compound, symmetry, functional, result
Sr2AuZn4Sn3, P-4m2, r2SCAN, g(EF) 0.27 per eV per atom
Tl2AgSbCl6, P21/c, r²SCAN+rVV10, energy above the convex hull 11 meV/atom; cohesive energy 2.92 eV per atom; density 5.12 g/cm^3; SOC-corrected formation energy -1.025 eV per atom